First-principles data

Calculations on SnSi6Ge7 (C2) (+1% biaxial strain in the (100) plane) with mBJ yield a calculated band-gap energy of 0.96 eV.
Calculations on MgRh6P4 (P-6m2) with r2SCAN meta-GGA yield a calculated band-gap energy of 0.00 eV.
Calculations on ordered W0.25Mo0.75S2 (Pmm2) (+1% biaxial strain in the (010) plane) with HSE06@PBE yield a calculated band-gap energy of 1.23 eV.
With PBE+D3(BJ), we obtain for K2FBr (Amm2) (at 8 GPa) a calculated band-gap energy of 4.31 eV.
With HSE06@PBE, we obtain for ordered W0.5Mo0.5Te2 (P-6m2) (+3% biaxial strain in the (0001) plane, other dimensions held) a calculated band-gap energy of 1.00 eV.
Calculations on a 2D sheet of ordered InTe0.5Se0.5 (+2% biaxial strain in its plane) with HSE06@PBE yield a calculated band-gap energy of 1.47 eV.
With HSE06 hybrid DFT, we obtain for In2AlAs2Sb (Imm2) a calculated band-gap energy of 0.79 eV.
With GW (G0W0 from PBEsol), we obtain for TiAsCl (P3m1) (-0.5% biaxial strain in the (0001) plane) a calculated band-gap energy of 0.64 eV.
Calculations on Sc3BPb (Pm-3m) (+4.5% shear strain between [110] and [001]) with DFT-LDA yield a calculated band-gap energy of 0.00 eV.
With HSE06 hybrid DFT, we obtain for double perovskite Ba2NaOsO6 a calculated band-gap energy of 0.00 eV.
With r²SCAN+rVV10, we obtain for Ge4SSeTe2 (Pm) a calculated band-gap energy of 0.86 eV.
Calculations on TiS2 (P63mc) with HSE06 hybrid DFT yield a calculated band-gap energy of 0.54 eV. In experiments on TiS2 (1T, P-3m1), the band gap is 0.17 eV.